Computed values

We ran WC on SrRu2As2 [I4/mmm] and found that its D(E) averaged from about 0.2 eV below to about 0.2 eV above EF is 0.337 states/eV per atom.
We ran LDA on orthorhombic ScZnGaAl [Pmmm, No. 47] and found that its D(E) averaged from about 0.2 eV below to about 0.2 eV above EF is 0.296 states/eV per atom and its Fermi velocity averaged over the Fermi surface is 7.543 10⁵ m/s.
We ran HSE06+D3(BJ) on trigonal Zr3S5Te [P3m1, No. 156] and found that its D(E) averaged from about 0.2 eV below to about 0.2 eV above EF is 0.158 states/eV per atom.
When orthorhombic TaRuNiCu [Pmmm, No. 47] is calculated with HISS, the D(E) averaged from about 0.2 eV below to about 0.2 eV above EF is 0.131 states/eV per atom, the G_Hill is 110.8 GPa, the Young's modulus E in the Hill approximation is 289.3 GPa, the Hill-averaged Poisson ratio is 0.305, the longitudinal acoustic velocity (polycrystalline average) is 5.539 km s⁻¹ and the speed of sound (shear waves, polycrystal) is 2.933 km s⁻¹.
We ran BEEF-vdW on hexagonal BaPd3Ga2 [P6/mmm, No. 191] and found that its D(E) averaged from about 0.2 eV below to about 0.2 eV above EF is 0.302 states/eV per atom.
We ran HSE06 on Mn2N [P63/mmc] (at 4 GPa) and found that its D(E) averaged from about 0.2 eV below to about 0.2 eV above EF is 0.483 states/eV per atom.
We ran optB88-vdW on orthorhombic In2S2Te [Immm, No. 71] and found that its D(E) averaged from about 0.2 eV below to about 0.2 eV above EF is 0.390 states/eV per atom.
When rhombohedral Sc2ZnAl3 [R-3m, No. 166] (+1.5% biaxial strain parallel to (0001)) is calculated with HSE06, the D(E) averaged from about 0.2 eV below to about 0.2 eV above EF is 0.561 states/eV per atom, the E(ε) − E(0) is 5.200 meV/atom and the half-trace of the in-plane stress tensor (compression negative) is 3.025 GPa.
We ran r2SCAN on tetragonal Ta4Ru3Al [P4/mmm, No. 123] and found that its D(E) averaged from about 0.2 eV below to about 0.2 eV above EF is 0.820 states/eV per atom.
We ran mBEEF on ScZn2Sb [I4/mmm] (on the lattice of ScAu2Sb) and found that its D(E) averaged from about 0.2 eV below to about 0.2 eV above EF is 0.667 states/eV per atom and its Fermi velocity averaged over the Fermi surface is 5.858 10⁵ m/s.
We ran r2SCAN on tetragonal Au2PdZn [P4/mmm, No. 123] and found that its D(E) averaged from about 0.2 eV below to about 0.2 eV above EF is 0.302 states/eV per atom.
We ran PBEsol on tetragonal LaYSb2B2N2 [P4mm, No. 99] and found that its D(E) averaged from about 0.2 eV below to about 0.2 eV above EF is 0.392 states/eV per atom.
We ran optB88-vdW on orthorhombic HfNb2CN2 [Immm, No. 71] and found that its D(E) averaged from about 0.2 eV below to about 0.2 eV above EF is 0.433 states/eV per atom.
We ran PBEsol on tetragonal SrCdO2 [P4/mmm, No. 123] (using the SrCuO2 cell parameters) and found that its D(E) averaged from about 0.2 eV below to about 0.2 eV above EF is 0.150 states/eV per atom.
We ran HSE06 on VNi2 [Immm] (on the lattice of MoNi2) and found that its D(E) averaged from about 0.2 eV below to about 0.2 eV above EF is 0.691 states/eV per atom and its Fermi velocity averaged over the Fermi surface is 4.498 10⁵ m/s.
When cubic ZrPdNiSn [F-43m, No. 216] is calculated with HSE06, the D(E) averaged from about 0.2 eV below to about 0.2 eV above EF is 0.329 states/eV per atom, the Fermi velocity averaged over the Fermi surface is 5.891 10⁵ m/s, the G_Hill is 39.57 GPa, the Young's modulus E in the Hill approximation is 109.6 GPa, the elastic modulus C11 is 180.2 GPa and the elastic modulus C12 is 147.2 GPa.
We ran optPBE-vdW on tetragonal TaMoRu4Pt2 [I4/mmm, No. 139] and found that its D(E) averaged from about 0.2 eV below to about 0.2 eV above EF is 0.638 states/eV per atom, its G_Hill is 168.9 GPa, its Young's modulus E in the Hill approximation is 422.1 GPa, its elastic modulus C11 is 516.5 GPa, its elastic modulus C12 is 115.8 GPa and its elastic modulus C13 is 210.3 GPa.
When rhombohedral Sc2GaC [R3m, No. 160] is calculated with PBEsol, the D(E) averaged from about 0.2 eV below to about 0.2 eV above EF is 0.571 states/eV per atom, the Fermi velocity averaged over the Fermi surface is 2.991 10⁵ m/s, the G_Hill is 41.17 GPa, the Young's modulus E in the Hill approximation is 107.5 GPa, the elastic modulus C11 is 167.8 GPa and the elastic modulus C12 is 75.00 GPa.
We ran HSE03 on Sc2InN [P63/mmc] (on the lattice of Y2InN) and found that its D(E) averaged from about 0.2 eV below to about 0.2 eV above EF is 0.578 states/eV per atom.
When La4AuGa [P4/mmm] is calculated with r2SCAN+SOC, the D(E) averaged from about 0.2 eV below to about 0.2 eV above EF is 1.132 states/eV per atom.
We ran r2SCAN on Mg3Pt2Au [P4/mmm] (+1.5% biaxial strain in the (110) plane) and found that its D(E) averaged from about 0.2 eV below to about 0.2 eV above EF is 0.234 states/eV per atom, its E(ε) − E(0) is 3.584 meV/atom and its half-trace of the in-plane stress tensor (compression negative) is 2.401 GPa.
When AuPt [Pmmn] is calculated with PBEsol, the D(E) averaged from about 0.2 eV below to about 0.2 eV above EF is 0.962 states/eV per atom, the Fermi velocity averaged over the Fermi surface is 3.646 10⁵ m/s, the free-carrier plasma energy averaged over all directions is 6.060 eV and the directionally averaged resistivity–mean free path product is 7.501 10⁻¹⁶ Ω m².
When trigonal In3AlN3As [P3m1, No. 156] is calculated with HISS, the D(E) averaged from about 0.2 eV below to about 0.2 eV above EF is 0.041 states/eV per atom.
When orthorhombic IrPtSi2 [Pmn21, No. 31] is calculated with LAK, the D(E) averaged from about 0.2 eV below to about 0.2 eV above EF is 0.121 states/eV per atom.
We ran LDA on tetragonal Ta3B2 [P4/mbm, No. 127] and found that its D(E) averaged from about 0.2 eV below to about 0.2 eV above EF is 0.265 states/eV per atom.
We ran r2SCAN on Hf4ZrN4 [I4/m] and found that its D(E) averaged from about 0.2 eV below to about 0.2 eV above EF is 0.410 states/eV per atom, its G_Hill is 126.5 GPa, its Young's modulus E in the Hill approximation is 322.3 GPa, its elastic modulus C11 is 410.7 GPa, its elastic modulus C12 is 121.1 GPa and its elastic modulus C13 is 168.2 GPa.
We ran mBEEF on cubic LuNi4Au [F-43m, No. 216] and found that its D(E) averaged from about 0.2 eV below to about 0.2 eV above EF is 0.786 states/eV per atom.
We ran rev-vdW-DF2 on tetragonal Ga4AlN4As [I-4m2, No. 119] (at 20 GPa) and found that its D(E) averaged from about 0.2 eV below to about 0.2 eV above EF is 0.079 states/eV per atom.
We ran HISS on monoclinic Ti5Al2 [C2/m, No. 12] (remark: doubtful: the average over energy may be far from the value at the Fermi level itself, and can even change the other way) and found that its D(E) averaged from about 0.2 eV below to about 0.2 eV above EF is 0.523 states/eV per atom.
When tetragonal CaMg6Y [P4/mmm, No. 123] is calculated with r2SCAN, the D(E) averaged from about 0.2 eV below to about 0.2 eV above EF is 0.690 states/eV per atom.
We ran HSE12 on hexagonal ScPdGa [P-6m2, No. 187] and found that its D(E) averaged from about 0.2 eV below to about 0.2 eV above EF is 0.390 states/eV per atom and its Fermi velocity averaged over the Fermi surface is 6.385 10⁵ m/s.
We ran PBEsol on LaAl [P63/mmc] (remark: doubtful) and found that its D(E) averaged from about 0.2 eV below to about 0.2 eV above EF is 0.849 states/eV per atom.